Calculated properties

orthorhombic Zr$_{14}$N$_{19}$ in Cmcm by r²SCAN => computed energy band gap 0.00 eV
Ti6N5 in C2/m by r²SCAN => mean atomic volume 10.3 A^3/atom
orthorhombic Er$_{2}$Pt$_{9}$Ga$_{3}$ in Cmcm by r²SCAN => E$_{form}$ -0.95 eV atom⁻¹
orthorhombic ScCoGa in Pnma by r²SCAN => mass density 6.23 g/cm^3, decomposition energy (negative if stable) 78 meV/atom, cohesive energy 4.30 eV atom⁻¹, D(E$_{F}$) 0.60 per eV per atom